LAK on r2SCAN geometries run on non-crystalline In–Ga–Zn oxide with [In]:[Ga]:[Zn] = 2:1:1, In atom (bonded to 5 O; to 6 O without the defect; 2.31 Å from the defect) at an O vacancy (charge 0; the missing O was bonded to 3 In; nearest metals In at 1.7 Å, In at 1.9 Å, In at 2.3 Å, In at 3.1 Å and Ga at 3.3 Å) (remark: such values missed their lab check, which had only other elements; a learned potential made the glass) finished: ¹¹⁵In C_Q = 177 MHz
LAK on r2SCAN geometries run on amorphous In-Ga-Zn oxide (In:Ga:Zn = 3:1:1), In atom (bonded to 5 O; 3.90 Å from the defect) at an O vacancy holding two H (charge +2; as one H on metal and a hydroxyl; the missing O was bonded to 2 In and 2 Zn; nearest metals In at 2.0 Å, Zn at 2.2 Å, In at 2.4 Å, Zn at 2.7 Å and Zn at 3.1 Å) (remark: such values missed their lab check, which had only other elements; a learned potential made the glass) finished: ¹¹⁵In C_Q = 291 MHz
r2SCAN with semicore states run on amorphous indium zinc oxide with an atomic In:Zn ratio of 2:1, In atom (bonded to 5 O at 2.09 to 2.19 Å), pristine, quenched model 1 (remark: such values missed their lab check, which had only other elements; a learned potential made the glass; the sign means little, as η is near 1) finished: ¹¹⁵In C_Q = -263 MHz
LAK on r2SCAN geometries run on non-crystalline In–Ga–Zn oxide with [In]:[Ga]:[Zn] = 2:2:1, In atom (with a share of the trapped electrons; neighbours O at 2.18, 2.19, 2.22, 2.25 and 2.32 Å; nearest metal In at 2.86 Å; 4.14 Å from the defect) at interstitial H (charge -1; as a hydroxyl; nearest metals Ga at 2.3 Å, In at 2.4 Å, In at 2.4 Å, Zn at 2.5 Å and Ga at 2.5 Å) (remark: such values missed their lab check, which had only other elements; a learned potential made the glass; it may ionize in a larger cell; metals trap two of the electrons, and in HSE06 such forms are almost never as stable as charge +1) finished: ¹¹⁵In C_Q = -139 MHz, quadrupole asymmetry parameter η = 0.65
HSE06 on r2SCAN geometries run on amorphous indium zinc oxide with an atomic In:Zn ratio of 1:3, In atom (bonded to 6 O at 2.14 to 2.36 Å), pristine, quenched model 4 (remark: such values missed their lab check, which had only other elements; a learned potential made the glass) finished: ¹¹⁵In C_Q = -186 MHz
LAK on r2SCAN geometries run on amorphous In-Ga oxide (In:Ga = 1:2), In atom (neighbours O at 2.10, 2.14, 2.15 and 2.29 Å; H at 1.85 Å; nearest metal Ga at 3.08 Å; 1.85 Å from the defect) at an O vacancy holding one H (charge +1; as H on metal; the missing O was bonded to 2 In and 2 Ga; nearest metals Ga at 1.8 Å, Ga at 2.2 Å, In at 2.3 Å, In at 2.7 Å and Ga at 3.5 Å) (remark: such values missed their lab check, which had only other elements; a learned potential made the glass; includes a lasting rearrangement of the glass) finished: ¹¹⁵In C_Q = 116 MHz, quadrupole asymmetry parameter η = 0.36
LAK on r2SCAN geometries run on non-crystalline In–Ga–Zn oxide with [In]:[Ga]:[Zn] = 1:1:2, In atom (bonded to 6 O; 2.99 Å from the defect) at interstitial H (charge -1; as a hydroxyl; nearest metals Zn at 2.3 Å, Zn at 2.3 Å, Ga at 2.5 Å, Ga at 2.8 Å and In at 3.0 Å) (remark: such values missed their lab check, which had only other elements; a learned potential made the glass; metals trap two of the electrons, and in HSE06 such forms are almost never as stable as charge +1) finished: ¹¹⁵In C_Q = -194 MHz
HSE06 on r2SCAN geometries run on non-crystalline In–Ga–Zn oxide with [In]:[Ga]:[Zn] = 3:1:2, In atom (with a share of the trapped electrons; neighbours O at 2.18, 2.21, 2.27, 2.29 and 2.33 Å; nearest metal In at 2.88 Å; 3.69 Å from the defect) at interstitial H (charge -1; as a hydroxyl; nearest metals Zn at 2.3 Å, Zn at 2.5 Å, In at 2.8 Å, In at 2.8 Å and Zn at 2.9 Å) (remark: such values missed their lab check, which had only other elements; a learned potential made the glass; it may ionize in a larger cell; metals trap two of the electrons, and in HSE06 such forms are almost never as stable as charge +1) finished: ¹¹⁵In C_Q = -118 MHz, quadrupole asymmetry parameter η = 0.04
HSE06 on r2SCAN geometries run on melt-quenched amorphous InGaZnO4 (quench rate 270 K/ps), In atom (bonded to 6 O; 3.56 Å from the defect) at interstitial H (charge -1; as H on metal; nearest metals Zn at 1.7 Å, In at 1.8 Å, Zn at 2.9 Å, Ga at 3.2 Å and In at 3.4 Å) (remark: such values missed their lab check, which had only other elements; a learned potential made the glass; usually not the lowest form at this charge; includes a lasting rearrangement of the glass; the sign means little, as η is near 1) finished: ¹¹⁵In C_Q = -187 MHz
LAK on r2SCAN geometries run on amorphous In-Ga-Zn oxide (In:Ga:Zn = 2:1:3), In atom (bonded to 5 O; to 6 O without the defect; 2.45 Å from the defect) at an O vacancy (charge 0; the missing O was bonded to 2 In, 1 Ga and 1 Zn; nearest metals Ga at 1.7 Å, In at 2.1 Å, In at 2.4 Å, Zn at 2.7 Å and Zn at 2.9 Å) (remark: such values missed their lab check, which had only other elements; a learned potential made the glass; it may ionize in a larger cell) finished: ¹¹⁵In C_Q = -251 MHz
r²SCAN run on amorphous indium gallium oxide with an atomic In:Ga ratio of 2:1, In atom (bonded to 5 O at 2.02 to 2.26 Å), pristine, quenched model 1 (remark: such values missed their lab check, which had only other elements; a learned potential made the glass) finished: ¹¹⁵In C_Q = 121 MHz, quadrupole asymmetry parameter η = 0.69
HSE06 on r2SCAN geometries run on amorphous In-Ga-Zn oxide (In:Ga:Zn = 1:3:2), In atom (neighbours O at 2.09, 2.17, 2.21 and 2.30 Å; H at 1.80 Å; nearest metal Zn at 3.01 Å; 1.8 Å from the defect) at interstitial H (charge -1; as H on metal; nearest metals In at 1.8 Å, Zn at 2.2 Å, Zn at 2.9 Å, Zn at 2.9 Å and Ga at 3.1 Å) (remark: such values missed their lab check, which had only other elements; a learned potential made the glass; usually not the lowest form at this charge; includes a lasting rearrangement of the glass) finished: ¹¹⁵In C_Q = -333 MHz, quadrupole asymmetry parameter η = 0.87